First-principles data

With r2SCAN+D4, we obtain for ZrTeSe (P3m1) a share of sunlight that a flat surface absorbs of 59 %, a plasmonic quality −ε1/ε2 at 633 nm of 0.22, a reflectance at 633 nm of 52 % and a contrast of the reflectance between polarisations at 633 nm of 30 points.